- am-Ga2O3, Ga atom (bonded to 4 O; 3.28 Å from the defect) at an O vacancy with one H 2.5 Å away (charge -1; as H on metal; the missing O was bonded to 3 Ga; the metals nearest to the vacant site are Ga at 1.1 Å, Ga at 1.6 Å, Ga at 2.5 Å, Ga at 3.1 Å and Ga at 3.4 Å): HSE06 on r²SCAN geometries (remark: such values missed their lab check; a learned potential made the glass; metals trap two of the electrons) C_Q(⁷¹Ga) 23.8 MHz
- amorphous Ga-Zn mixed oxide with a molar Ga-to-Zn ratio of 5:1, Ga atom (bonded to 5 O; to 4 O without the defect; 3.97 Å from the defect) at an O vacancy (charge 0; the missing O was bonded to 3 Ga; nearest metals Ga at 1.6 Å, Ga at 1.7 Å, Ga at 2.3 Å, Ga at 3.2 Å and Ga at 3.3 Å): DFT-r2SCAN (remark: such values missed their lab check; a learned potential made the glass; includes a lasting rearrangement of the glass) C_Q(⁷¹Ga) -14.5 MHz, asymmetry parameter of the nuclear quadrupole interaction 0.37
- amorphous In-Ga mixed oxide with a molar In-to-Ga ratio of 1:1, Ga atom (bonded to 4 O; 3.43 Å from the defect) at an O vacancy holding two H (charge +2; as one H on metal and a hydroxyl; the missing O was bonded to 3 Ga; nearest metals Ga at 1.9 Å, Ga at 2.0 Å, Ga at 2.4 Å, In at 3.3 Å and Ga at 3.3 Å): LAK on r²SCAN geometries (remark: such values missed their lab check; a learned potential made the glass; the sign means little, as η is near 1) C_Q(⁷¹Ga) -21.7 MHz
- amorphous Ga-Zn mixed oxide with a molar Ga-to-Zn ratio of 2:1, Ga atom (with a share of the trapped electrons; neighbours O at 1.87, 1.89 and 1.92 Å; nearest metal Zn at 2.31 Å; 4.15 Å from the defect) at interstitial H (charge -1; as a hydroxyl; nearest metals Zn at 2.2 Å, Zn at 2.5 Å, Ga at 2.5 Å, Ga at 2.7 Å and Ga at 2.7 Å): LAK on r²SCAN geometries (remark: such values missed their lab check; a learned potential made the glass; the structure isn't a minimum in HSE06; metals trap two of the electrons; includes a lasting rearrangement of the glass) C_Q(⁷¹Ga) -34.1 MHz, asymmetry parameter of the nuclear quadrupole interaction 0.19
- a-InGaZnO (In:Ga:Zn = 2:3:1), Ga atom (bonded to 5 O; 3.88 Å from the defect) at an O vacancy holding one H (charge +1; as H on metal; the missing O was bonded to 1 In, 1 Ga and 2 Zn; nearest metals Zn at 1.9 Å, Zn at 2.0 Å, Ga at 2.1 Å, In at 2.4 Å and In at 3.3 Å): HSE06 on r²SCAN geometries (remark: such values missed their lab check; a learned potential made the glass; the sign means little, as η is near 1) C_Q(⁷¹Ga) -11.1 MHz
- am-InGaZnO4, Ga atom (bonded to 4 O; 3.78 Å from the defect) at an O vacancy holding one H (charge -1; as H on metal; the missing O was bonded to 1 In, 1 Ga and 1 Zn; nearest metals Ga at 1.7 Å, Zn at 1.7 Å, In at 2.4 Å, Ga at 2.6 Å and In at 2.9 Å): LAK on r²SCAN geometries (remark: such values missed their lab check; a learned potential made the glass; it may ionize in a larger cell; metals trap two of the electrons, and in HSE06 such forms are almost never as stable as charge +1) C_Q(⁷¹Ga) 30.9 MHz
- amorphous In-Ga mixed oxide with a molar In-to-Ga ratio of 1:5, Ga atom (bonded to 4 O at 1.81 to 1.88 Å), defect-free, melt-quenched sample 3: r²SCAN with semicore states (remark: such values missed their lab check; a learned potential made the glass; the sign means little, as η is near 1) C_Q(⁷¹Ga) -17.0 MHz
- amorphous Ga-Zn oxide (Ga:Zn = 1:2), Ga atom (bonded to 4 O; 3.36 Å from the defect) at an O vacancy (charge +2; the missing O was bonded to 2 Ga and 1 Zn; nearest metals Zn at 2.8 Å, Ga at 2.9 Å, Ga at 3.0 Å, Zn at 3.0 Å and Ga at 3.3 Å): HSE06 on r²SCAN geometries (remark: such values missed their lab check; a learned potential made the glass; includes a lasting rearrangement of the glass) C_Q(⁷¹Ga) -23.3 MHz
- a-InGaZnO (In:Ga:Zn = 1:4:1), Ga atom (bonded to 5 O; to 6 O without the defect; 2.48 Å from the defect) at an O vacancy (charge 0; the missing O was bonded to 3 Ga; nearest metals Ga at 1.5 Å, Ga at 1.7 Å, Ga at 2.5 Å, Ga at 3.3 Å and Ga at 3.5 Å): LAK on r²SCAN geometries (remark: such values missed their lab check; a learned potential made the glass) C_Q(⁷¹Ga) 19.6 MHz
- a-InGaZnO (In:Ga:Zn = 3:2:1), Ga atom (bonded to 4 O; 3.67 Å from the defect) at an O vacancy with one H 3.5 Å away (charge -1; as H on metal; the missing O was bonded to 1 Ga and 3 Zn; the metals nearest to the vacant site are Zn at 1.5 Å, Ga at 1.7 Å, Zn at 2.0 Å, In at 3.3 Å and Ga at 3.5 Å): DFT-r2SCAN (remark: such values missed their lab check; a learned potential made the glass; metals trap two of the electrons, and in HSE06 such forms are almost never as stable as charge +1) C_Q(⁷¹Ga) 17.3 MHz, asymmetry parameter of the nuclear quadrupole interaction 0.51
- a-InGaZnO (In:Ga:Zn = 1:3:6), Ga atom (bonded to 5 O; 3.55 Å from the defect) at interstitial H (charge -1; as H on metal; nearest metals Zn at 1.6 Å, Zn at 1.8 Å, Zn at 2.6 Å, Ga at 2.9 Å and Ga at 3.4 Å): DFT-r2SCAN (remark: such values missed their lab check; a learned potential made the glass; usually not the lowest form at this charge; includes a lasting rearrangement of the glass; the sign means little, as η is near 1) C_Q(⁷¹Ga) 11.2 MHz, asymmetry parameter of the nuclear quadrupole interaction 0.93
- amorphous Ga-Zn mixed oxide with a molar Ga-to-Zn ratio of 1:1, Ga atom (bonded to 4 O; 3.11 Å from the defect) at an O vacancy (charge +2; the missing O was bonded to 2 Ga and 1 Zn; nearest metals Zn at 2.5 Å, Ga at 2.9 Å, Ga at 2.9 Å, Zn at 2.9 Å and Ga at 3.1 Å): LAK on r²SCAN geometries (remark: such values missed their lab check; a learned potential made the glass; includes a lasting rearrangement of the glass) C_Q(⁷¹Ga) 15.0 MHz
- amorphous In-Ga mixed oxide with a molar In-to-Ga ratio of 1:2, Ga atom (with a share of the trapped electrons; neighbours O at 1.88, 1.96 and 2.00 Å; nearest metal In at 2.77 Å; 1.57 Å from the defect) at an O vacancy holding one H (charge -1; as H on metal; the missing O was bonded to 3 Ga; nearest metals Ga at 1.6 Å, In at 2.2 Å, Ga at 2.3 Å, Ga at 2.9 Å and Ga at 3.4 Å): HSE06 on r²SCAN geometries (remark: such values missed their lab check; a learned potential made the glass; metals trap two of the electrons, and in HSE06 such forms are almost never as stable as charge +1) C_Q(⁷¹Ga) 24.5 MHz, asymmetry parameter of the nuclear quadrupole interaction 0.64
- amorphous In-Ga mixed oxide with a molar In-to-Ga ratio of 2:1, Ga atom (bonded to 4 O; 3.94 Å from the defect) at an O vacancy holding one H (charge +1; as H on metal; the missing O was bonded to 1 In and 2 Ga; nearest metals Ga at 1.8 Å, Ga at 2.0 Å, In at 2.6 Å, In at 3.3 Å and In at 3.3 Å): LAK on r²SCAN geometries (remark: such values missed their lab check; a learned potential made the glass) C_Q(⁷¹Ga) 28.8 MHz
- a-InGaZnO (In:Ga:Zn = 1:2:1), Ga atom (bonded to 4 O; 3.42 Å from the defect) at an O vacancy with two H 2.2 and 4.7 Å away (charge +2; as one H on metal and a hydroxyl; the missing O was bonded to 2 In, 1 Ga and 1 Zn; the metals nearest to the vacant site are Zn at 2.0 Å, Ga at 2.1 Å, In at 2.5 Å, In at 2.9 Å and Ga at 3.2 Å): DFT-r2SCAN (remark: such values missed their lab check; a learned potential made the glass) C_Q(⁷¹Ga) 8.6 MHz, asymmetry parameter of the nuclear quadrupole interaction 0.61
- amorphous In-Ga mixed oxide with a molar In-to-Ga ratio of 3:1, Ga atom (bonded to 5 O; 3.76 Å from the defect) at an O vacancy (charge 0; the missing O was bonded to 3 In and 1 Ga; nearest metals In at 1.8 Å, In at 2.0 Å, Ga at 2.1 Å, In at 2.7 Å and Ga at 3.7 Å): LAK on r²SCAN geometries (remark: such values missed their lab check; a learned potential made the glass; it may ionize in a larger cell) C_Q(⁷¹Ga) 9.1 MHz